{"formula": "TaVO5", "sg": "P21/c", "case": "electrons", "xc": "HSE06 hybrid DFT", "maximum power factor divided by relaxation time at room temperature with a Seebeck coefficient magnitude of at least 100 μV/K [×10¹⁰ W/(m K² s)]": 4.0}
{"formula": "AsIn2Sb", "sg": "P-4m2", "case": "As 3d5/2 core level", "xc": "HSE06 hybrid DFT", "binding energy relative to the Fermi level [eV]": 40.05}
{"formula": "As2La6Ni", "sg": "P-62m", "xc": "r2SCAN+rVV10", "abs(C_Q) for As [MHz]": 16.9, "highest NQR transition frequency for As [MHz]": 8.58}
{"formula": "BIr2RuSc", "sg": "P4/mmm", "xc": "r2SCAN meta-GGA", "highest NQR transition frequency for B [MHz]": 0.043}
{"formula": "PdPtSr2", "sg": "P21/m", "xc": "r2SCAN meta-GGA", "V_zz at the Pt nucleus [×10²¹ V/m²]": 18.1, "Pt-site field-gradient asymmetry parameter": 0.41}
{"formula": "A-site-ordered perovskite Cu3Fe4O12Tb", "case": "300 K", "xc": "r2SCAN+U", "50% quantile of the κ_L-weighted phonon frequency distribution for a 100 nm grain size [cm^-1]": 122, "90% quantile of the κ_L-weighted phonon frequency distribution for a 100 nm grain size [cm^-1]": 374}
{"formula": "PtRhSb2", "sg": "P-3m1", "xc": "r2SCAN meta-GGA", "V_zz at the Rh nucleus [×10²¹ V/m²]": -1.65, "V_zz at the Pt nucleus [×10²¹ V/m²]": -11.3, "Pt-site field-gradient asymmetry parameter": 0.00}
{"formula": "IrRu5", "sg": "Cm", "case": "193Ir Mössbauer parameters", "xc": "r2SCAN meta-GGA", "iridium quadrupole splitting Δ [mm/s]": -0.32, "V_zz at the Ir nucleus [×10²¹ V/m²]": -2.07, "Ir-site field-gradient asymmetry parameter": 0.12}
{"formula": "BaIr2Zn3", "sg": "Cmcm", "case": "193Ir Mössbauer parameters", "xc": "r2SCAN meta-GGA", "iridium quadrupole splitting Δ [mm/s]": -5.91, "V_zz at the Ir nucleus [×10²¹ V/m²]": -37.7, "Ir-site field-gradient asymmetry parameter": 0.33}
{"formula": "HfO4Si", "sg": "I41/amd", "xc": "r2SCAN meta-GGA", "polaron-renormalised hole mass [m₀]": 8.9}
{"formula": "Pnma NiSi(001) on P-3m1 CaMg2Bi2(10-11)", "xc": "r2SCAN+rVV10 with HSE06 band edges", "remark": "this method failed a lab check: a barrier's change between two metals on one substrate", "E_F − E_v at the interface [eV]": -0.08}
{"formula": "Co3Ge2Mn", "sg": "P-3m1", "xc": "r2SCAN meta-GGA", "bulk modulus K [GPa]": 183}